First-principles data

formula; case; functional; remark; result
the reaction HCOOH* → COOH* + H* on Ir(211) precovered with 1.6 (EtCp) per nm²; 1.82 nm² cell; harmonic transition-state theory on optB88-vdW//rev-vdW-DF2; the same calculation in rev-vdW-DF2 missed its lab check on clean surfaces' barriers; "log₁₀ of the forward rate constant k_f (s⁻¹) at 200 °C 9.2; log₁₀ of the forward rate constant k_f (s⁻¹) at 300 °C 9.8; log₁₀ of the forward rate constant k_f (s⁻¹) at 400 °C 10.2; log10 k_b (s⁻¹ per site, unit coverages) at 300 °C 0.9"
CH3CH(CH3)NCHCHNC(CH2)CH3* → CH3CH(CH3)NCH* + CH3C(CH2)NCH* step on the Ni/Si-terminated NiSi(010) slab (bulk axes ordered b < a < c); -; harmonic transition-state theory on optB88-vdW//rev-vdW-DF2; "the same calculation in rev-vdW-DF2 missed its lab check on barriers; the saddle has no imaginary mode on a rigid slab"; "log₁₀ of the forward rate constant k_f (s⁻¹) at 200 °C -0.6; log₁₀ of the forward rate constant k_f (s⁻¹) at 300 °C 1.8; log₁₀ of the forward rate constant k_f (s⁻¹) at 400 °C 3.5; log10 k_b (s⁻¹ per site, unit coverages) at 300 °C 0.2; log10 of the reactive sticking coefficient at 300 °C 0.0"
reaction Si2Cl6* → 2 SiCl3* on Co/Si-terminated CoSi(100) precovered with 1.3 iPr-amd per nm²; 1.56 nm² cell, iPr-amd: N,N'-diisopropylacetamidinate; harmonic transition-state theory on r²SCAN+rVV10//rev-vdW-DF2; "the same calculation in rev-vdW-DF2 missed its lab check on clean surfaces' barriers; only an estimate, as no saddle converged; the slab's lower magnetic state isn't used; may be too fast, as any rise to the separated fragments isn't counted"; "log₁₀ of the forward rate constant k_f (s⁻¹) at 200 °C 7.5; log₁₀ of the forward rate constant k_f (s⁻¹) at 300 °C 8.4; log₁₀ of the forward rate constant k_f (s⁻¹) at 400 °C 9.0; base-10 logarithm of the reaction probability per incident gas molecule at 300 °C, if not blocked by the layer 0.0"
reaction Ru(chd)(CO)3* → Ru(cyclo[CH2CHCHCHCHCH])(CO)3* + H* on Al-terminated RuAl(100) precovered with 1.9 CH3CH(CH2)CH3 per nm²; 1.61 nm² cell, chd: 1,3-cyclohexadiene; harmonic transition-state theory on rev-vdW-DF2; "this method missed its lab check on clean surfaces' barriers; may be too fast, as any rise to the separated fragments isn't counted"; "log₁₀ of the forward rate constant k_f (s⁻¹) at 200 °C 3.0; log₁₀ of the forward rate constant k_f (s⁻¹) at 300 °C 4.9; log₁₀ of the forward rate constant k_f (s⁻¹) at 400 °C 6.2"
the reaction HCl* → Cl* + H* on Si/Ti-terminated Ti5Si3(0001); -; harmonic transition-state theory on r²SCAN+rVV10//rev-vdW-DF2; "the same calculation in rev-vdW-DF2 missed its lab check on barriers; run without spin, with rev-vdW-DF2's change with spin added; the program warned about an electronic state; the saddle is mainly another motion than the bond's breaking"; "log₁₀ of the forward rate constant k_f (s⁻¹) at 200 °C 12.8; log₁₀ of the forward rate constant k_f (s⁻¹) at 300 °C 12.8; log₁₀ of the forward rate constant k_f (s⁻¹) at 400 °C 12.8; log10 k_b (s⁻¹ per site, unit coverages) at 300 °C -19.7; log10 of the reactive sticking coefficient at 300 °C 0.0"
the reaction Ta(NH2)I5* → TaI5* + NH2* on N-terminated ε-TaN(10-11); -; harmonic transition-state theory on rev-vdW-DF2; "this method missed its lab check on barriers; the path may rise further; only an estimate, as no saddle converged; a reactant or product has no intact minimum"; "log₁₀ of the forward rate constant k_f (s⁻¹) at 200 °C 9.7; log₁₀ of the forward rate constant k_f (s⁻¹) at 300 °C 10.1; log₁₀ of the forward rate constant k_f (s⁻¹) at 400 °C 10.5"
reaction Ru(C2H5)Cp(CO)2* → Ru(C2H5)(CO)2* + (Cp)* on Ru(0001) precovered with 1.3 (Cp) per nm²; surface cell area 1.59 nm²; harmonic transition-state theory on optB88-vdW//rev-vdW-DF2; "the same calculation in rev-vdW-DF2 missed its lab check on clean surfaces' barriers; no saddle, and the path may rise further; may be too fast, as any rise to the separated fragments isn't counted"; "log₁₀ of the forward rate constant k_f (s⁻¹) at 200 °C 11.0; log₁₀ of the forward rate constant k_f (s⁻¹) at 300 °C 11.3; log₁₀ of the forward rate constant k_f (s⁻¹) at 400 °C 11.5; base-10 logarithm of the reaction probability per incident gas molecule at 300 °C, if not blocked by the layer 0.0"
the reaction TaF5* → TaF4* + F* on Al-terminated Al3Ta(110) precovered with 17.2 Al per nm²; 1.4 nm² cell; harmonic transition-state theory on rev-vdW-DF2; "this method missed its lab check on clean surfaces' barriers; may be too fast, as any rise to the separated fragments isn't counted"; "log₁₀ of the forward rate constant k_f (s⁻¹) at 200 °C 9.5; log₁₀ of the forward rate constant k_f (s⁻¹) at 300 °C 10.0; log₁₀ of the forward rate constant k_f (s⁻¹) at 400 °C 10.3; log10 of the reactive sticking coefficient at 300 °C -0.2"
*SiH3CH3 decomposition to *CH3 + *SiH3 over the Si-terminated (10-12) facet of NbSi2 already covered by 5.2 I adatoms per nm²; surface cell area 1.53 nm²; harmonic transition-state theory on r²SCAN+rVV10//rev-vdW-DF2; "the same calculation in rev-vdW-DF2 missed its lab check on clean surfaces' barriers; the surface itself rearranges; an adsorbed state may be short-lived; the layer rearranges into a higher form than its reference, and a lower one may exist; a lower path, on which other bonds change too, may exist"; "log₁₀ of the forward rate constant k_f (s⁻¹) at 200 °C -10.0; log₁₀ of the forward rate constant k_f (s⁻¹) at 300 °C -6.5; log₁₀ of the forward rate constant k_f (s⁻¹) at 400 °C -4.1"
reaction Mo(CO)6* + O* → Mo(CO)5* + CO2* on Mo(321) precovered with 10.8 O per nm²; surface cell area 1.67 nm²; harmonic transition-state theory on RPBE//rev-vdW-DF2; "an adsorbed state may be short-lived; the barrier may be too high, as the path starts above the reactants' lowest state; may be too fast, as any rise to the separated fragments isn't counted"; "base-10 logarithm of the per-site forward rate constant in s⁻¹ at 200 °C and unit coverages -40.5; base-10 logarithm of the per-site forward rate constant in s⁻¹ at 300 °C and unit coverages -31.5; base-10 logarithm of the per-site forward rate constant in s⁻¹ at 400 °C and unit coverages -25.1"
dissociation of AlCl3* into AlCl2* and Cl* on the Al-terminated Al3Ti(110) surface precovered with 17.1 Al atoms/nm²; surface cell area 1.4 nm²; harmonic transition-state theory on optB88-vdW//rev-vdW-DF2; "the same calculation in rev-vdW-DF2 missed its lab check on clean surfaces' barriers; the surface itself rearranges; may be too fast, as any rise to the separated fragments isn't counted"; "log₁₀ of the forward rate constant k_f (s⁻¹) at 200 °C 10.5; log₁₀ of the forward rate constant k_f (s⁻¹) at 300 °C 10.9; log₁₀ of the forward rate constant k_f (s⁻¹) at 400 °C 11.2"
elementary step Pt(CH3)2(CO)2* + O* → Pt(CH2)(CH3)(CO)2* + OH* on Pt(111); -; harmonic transition-state theory on optB88-vdW//rev-vdW-DF2; the same calculation in rev-vdW-DF2 missed its lab check on barriers; "base-10 logarithm of the per-site forward rate constant in s⁻¹ at 200 °C and unit coverages -2.6; base-10 logarithm of the per-site forward rate constant in s⁻¹ at 300 °C and unit coverages 0.0; base-10 logarithm of the per-site forward rate constant in s⁻¹ at 400 °C and unit coverages 1.9"
reaction TiCpCl3* → TiCpCl2* + Cl* on Si-terminated C54-TiSi2(111) precovered with 13.9 H per nm²; surface cell area 1.36 nm²; harmonic transition-state theory on optB88-vdW//rev-vdW-DF2; "the same calculation in rev-vdW-DF2 missed its lab check on clean surfaces' barriers; the surface itself rearranges; may include a further rebuilding of the surface; may be too fast, as any rise to the separated fragments isn't counted"; "log₁₀ of the forward rate constant k_f (s⁻¹) at 200 °C 2.5; log₁₀ of the forward rate constant k_f (s⁻¹) at 300 °C 4.1; log₁₀ of the forward rate constant k_f (s⁻¹) at 400 °C 5.2; base-10 logarithm of the reaction probability per incident gas molecule at 300 °C, if not blocked by the layer -7.2"
reaction Cu(P(CH3)3)(acac)* → Cu(CH3C(O)CHC(CH2)O)(P(CH3)3)* + H* on Al/Cu-terminated θ-CuAl2(101); acac: acetylacetonate; harmonic transition-state theory on rev-vdW-DF2; "this method missed its lab check on barriers; only an estimate, as no saddle converged"; "log₁₀ of the forward rate constant k_f (s⁻¹) at 200 °C 5.4; log₁₀ of the forward rate constant k_f (s⁻¹) at 300 °C 6.6; log₁₀ of the forward rate constant k_f (s⁻¹) at 400 °C 7.5; log10 k_b (s⁻¹ per site, unit coverages) at 300 °C 5.2; log10 of the reactive sticking coefficient at 300 °C 0.0"
the reaction Si2Cl6* → SiCl2SiCl3* + Cl* on Si-terminated IrSi(011) (axes b < a < c) precovered with 2.5 CH2CHCH2 per nm²; 1.57 nm² cell; harmonic transition-state theory on r²SCAN+rVV10//rev-vdW-DF2; "the same calculation in rev-vdW-DF2 missed its lab check on clean surfaces' barriers; the barrier may be too high, as the path starts above the reactants' lowest state; may be too fast, as any rise to the separated fragments isn't counted"; "log₁₀ of the forward rate constant k_f (s⁻¹) at 200 °C -0.8; log₁₀ of the forward rate constant k_f (s⁻¹) at 300 °C 1.5; log₁₀ of the forward rate constant k_f (s⁻¹) at 400 °C 3.1; base-10 logarithm of the reaction probability per incident gas molecule at 300 °C, if not blocked by the layer -10.9"
reaction Al(Me-amd)(CH3)* → Al(Me-amd)* + CH3* on Al-terminated Ni2Al3(10-11); Me-amd: N,N'-dimethylacetamidinate; harmonic transition-state theory on rev-vdW-DF2; "this method missed its lab check on barriers; the saddle has no imaginary mode on a rigid slab"; "log₁₀ of the forward rate constant k_f (s⁻¹) at 200 °C -2.7; log₁₀ of the forward rate constant k_f (s⁻¹) at 300 °C -0.1; log₁₀ of the forward rate constant k_f (s⁻¹) at 400 °C 1.7; log10 k_b (s⁻¹ per site, unit coverages) at 300 °C 2.1"